ordered Zr0.25Ti0.75S2 (R-3m) was studied in PET-OMAD-S (machine-learned potential), where its cell volume per atom equals 19.5 Å^3/atom. Within PBEsol, Cd2Ni3Si (R-3m) is found to have a cell volume per atom of 13.3 Å^3/atom.